Computed values

Within OFR2, the neutral point defect Ta<sub>Cr</sub> in TaMo<sub>2</sub>CrN<sub>2</sub> (P4mm) (24-atom cell, from the pure elements) (remark: doubtful: it includes the strain energy of another functional's geometry) is found to have an energy of formation of -1.55 eV. The neutral point defect V<sub>Ga</sub> in Sr<sub>5</sub>Au<sub>2</sub>Ga (Fmmm) (32-atom cell, from the pure elements) was studied in PET-OMat-S (machine-learned potential), where its energy of formation equals 1.08 eV. Within PBEsol, the neutral point defect Al<sub>Co</sub> in Co<sub>2</sub>AgAl<sub>3</sub> (P4/mmm) (24-atom cell, from the pure elements) is found to have an energy of formation of 1.87 eV. Within LDA, the neutral point defect Mg<sub>i</sub> in Mg<sub>3</sub>TiTa<sub>3</sub>N<sub>8</sub> (R-3m) (30-atom cell, from the pure elements) (remark: doubtful: it includes the strain energy of another functional's geometry) is found to have an energy of formation of -3.21 eV. The neutral point defect Bi<sub>Ca</sub> in Ca<sub>2</sub>GaBi<sub>4</sub> (I4/mmm) (28-atom cell, from the pure elements) was studied in HSE06 (remark: doubtful: it includes the strain energy of another functional's geometry), where its energy of formation equals 2.62 eV. Within PET-OMat-S (machine-learned potential), the neutral point defect V<sub>Ca</sub> in Ca<sub>6</sub>Mg<sub>2</sub>N (Fm-3m) (36-atom cell, from the pure elements) is found to have an energy of formation of 1.11 eV. Within N12, a neutral Si vacancy in SnGeSi2O8 (P2/m) (48-atom cell, from the pure elements) (remark: doubtful: it includes the strain energy of another functional's geometry) is found to have an energy of formation of 13.94 eV. Within HSE06, the neutral point defect H<sub>i</sub> in sodium trithiophosphate (Cmc2<sub>1</sub>) (32-atom cell, from the pure elements) is found to have an energy of formation of 1.87 eV. The neutral point defect Zn<sub>Au</sub> in Zr<sub>2</sub>AuZn (P4/mmm) (32-atom cell, from the pure elements) was studied in PBEsol, where its energy of formation equals 0.50 eV. Within r2SCAN, the neutral point defect V<sub>Cd</sub> (site 4 of 5) in Cd<sub>5</sub>ZnSe<sub>4</sub>Te<sub>2</sub> (Cm) (36-atom cell, from the pure elements) is found to have an energy of formation of 3.43 eV. Within HSE06, the neutral point defect Rh<sub>Si</sub> in Zr<sub>2</sub>Rh<sub>3</sub>Si (R-3m) (24-atom cell, from the pure elements) (remark: doubtful: it includes the strain energy of another functional's geometry) is found to have an energy of formation of 1.75 eV. The neutral point defect Sc<sub>Ni</sub> (11-fold site) in YSc<sub>3</sub>Ni<sub>4</sub> (R-3m) (32-atom cell, from the pure elements) was studied in PBEsol, where its energy of formation equals 2.06 eV. A neutral Ga-on-Se antisite (next to 1 Ga and 3 In) in In3Ga3Se8 (R-3m) (28-atom cell, from the pure elements) was studied in MS-B86bl (remark: doubtful: it includes the strain energy of another functional's geometry), where its energy of formation equals 1.41 eV. The neutral point defect Mo<sub>Al</sub> in Sr<sub>3</sub>Al<sub>2</sub>MoO<sub>9</sub> (P-3m1) (45-atom cell, from the pure elements) was studied in HSE06 (remark: doubtful: it includes the strain energy of another functional's geometry), where its energy of formation equals 3.30 eV. Within MS1, a neutral Sb vacancy (3-fold site) in InSb2Se3 (P-3m1) (48-atom cell, from the pure elements) (remark: doubtful: it includes the strain energy of another functional's geometry) is found to have an energy of formation of 1.41 eV. The neutral point defect V<sub>S</sub> (next to 4 Pb and 2 Sn) in PbCdSn<sub>2</sub>S<sub>4</sub> (Pm) (32-atom cell, from the pure elements) was studied in BEEF-vdW (remark: doubtful: it includes the strain energy of another functional's geometry), where its energy of formation equals 1.88 eV.